Calculated properties

Within HSE06 (partly with r²SCAN force constants) + T-matrix and Boltzmann transport, Gd_In in bixbyite In2O3 (Ia-3, No. 206) (C2-symmetric In site, neutral, 1e20 defects/cm³, 300 K, relaxation-time approximation) (remark: the same calculation in r2SCAN missed its lab check) is found to have a phonon frequency (below which 50% of the heat is carried) of 1.5 THz and a phonon mean free path (below which 50% of the heat is carried) of 120 nm.
An O atom (bonded to 3 In and 2 Zn at 2.09 to 2.48 Å) in a-InGaZnO (In:Ga:Zn = 3:2:1) (defect-free, quenched sample 5) was studied in HSE06 on r²SCAN geometries (remark: such values missed their lab check; a learned potential made the glass), where its quadrupole coupling C_Q of ¹⁷O equals -3.05 MHz.
Within rev-vdW-DF2, CHC(C)CHCHC adsorbed on Al-terminated Ni2Al3(10-11) is found to have a net Bader charge on the adsorbate of -5.09 e, a work function change on adsorption (one adsorbate per 1.21 nm²) of 0.17 eV and a highest harmonic wavenumber of the adsorbate of 3037 cm-1.
Within RPBE//rev-vdW-DF2, CH2C(O)CHC(CH)O* dissociation to CH2CCHC(CH)O* + O* on the RuAl(110) surface exposing both Al and Ru is found to have an activation barrier from the adsorbed reactant of 0.94 eV.